layer of atomic F on the N-terminated ε-TaN(10-11) surface, 9.5 F/nm² | rev-vdW-DF2 (remark: this method missed its lab check on pure metals) | mean adsorption energy per F atom (F taken from gaseous HF minus ½ H2, negative if exothermic): -1.86 eV
stepped Ir(211) carrying a layer of F atoms, 5.5 F/nm² | RPBE on rescaled rev-vdW-DF2 geometries (remark: the same calculation in rev-vdW-DF2 missed its lab check on pure metals) | mean adsorption energy per F atom (F taken from gaseous HF minus ½ H2, negative if exothermic): -0.02 eV